silicon, defect pair of substitutional Zn and interstitial F, charge 0, spin 1/2, about Cs symmetry, nucleus: Si with 4 Si at 2.36 Å, 3.7 Å from the atom with the most spin, mean of 2 alike
functional: hybrid DFT (HSE06)
remark: the isotropic part lacks core polarization
²⁹Si principal hyperfine coupling constant (smallest in magnitude): -9.64 MHz
intermediate-magnitude principal value of the ²⁹Si hyperfine tensor: -10.2 MHz
²⁹Si principal hyperfine coupling constant of largest magnitude: -21.6 MHz